compound & space group & system & theory & remark & result \\
\hline
AgBrCl5Cs2Pb & I4, #79 & - & PBEsol & - & isotropic aggregate V_P 3.179 km s⁻¹; polycrystalline transverse sound velocity 1.573 km s⁻¹; elastic-constant Debye temperature T_D 168.2 K \\
CaF5Mn & C2/c, #15 & Sn_Mn center, 1 out of 4 & r²SCAN & not the ground state & a 9.085 Å; b-axis lattice constant 6.574 Å; lattice parameter c 7.848 Å; average nearest-neighbor distance at the 6-coordinate dopant site 1.971 Å; change in cell volume per atom 4.166 % \\
BaMg2PtSi & I4mm, #107 & neutral V_Mg center, 25-atom host supercell & r²SCAN+SOC & doubtful: the average over energy may be far from the value at the Fermi level itself, and can even change the other way & electronic density of states near the Fermi level (within about 0.4 eV) 0.477 states/eV per atom \\
AuKS3 (001) & C2/c, #15 & film 6.9 angstroms in thickness & AM05 & doubtful: it includes the strain energy of another functional's geometry & γ_surf 0.07 J m⁻² \\
MoPd12 & Im-3, #204 & - & r²SCAN & - & a 7.381 Å \\
C4Nb3Ta3W2 & P3m1, #156 & neutral V_C center (next to 6 Ta), 48-atom host supercell & HSE06 & - & electronic density of states near the Fermi level (within about 0.4 eV) 0.318 states/eV per atom \\
Ba3Cu2Mg2Sb4 & P-3m1, #164 & P_Sb center (4-fold site), 1 out of 16 & PBEsol & - & substitution energy -0.35 eV \\
Bi2Sb2Sc2Te9 & Cm, #8 & - & MACE-MPA-0+D3(BJ) (machine-learned potential) & without LO-TO splitting & highest-frequency Γ mode without LO–TO splitting 211 cm-1 \\
La2Ir2Cu & Immm & - & PET-MAD-S 1.6 (machine-learned potential) & - & B_0 98 GPa \\
La4O12ScY3 & P-1, #2 & - & HSE06 & - & calculated bandgap 6.14 eV \\
MnO4Pd & C2/m, #12 & - & HSE06 & not the ground state & magnetic moment 0.50 μ_B/atom \\
BiLaRb2S4 & P2/m, #10 & neutral Bi_La center, 32-atom host supercell & HSE06 & - & calculated largest gap near E_F 2.527 eV; calculated energy gap between occupied and unoccupied states 2.527 eV \\
In3SbTe2 (IST) & Immm, #71 & - & r²SCAN & - & a 4.362 Å; b-axis lattice constant 6.146 Å; lattice parameter c 13.15 Å; ρ 6.794 g/cm3; mean nearest-neighbour distance 3.047 Å; minimum atomic pair distance r_min 3.018 Å \\
InNi4Tm & F-43m, #216 & neutral V_Tm center, 24-atom host supercell & PBEsol & - & spin polarization P close to the Fermi level -50.06 %; highest spin moment of any atom 1.484 μ_B \\
Co3Si & P63/mmc, #194 & Li_Co center, 1 out of 18 & r²SCAN & - & electronic density of states near the Fermi level (within about 0.4 eV) 1.081 states/eV per atom \\
Ag2CuInSe4Ti & P-42m, #111 & - & LDA & - & CBM effective mass 0.63 m_e \\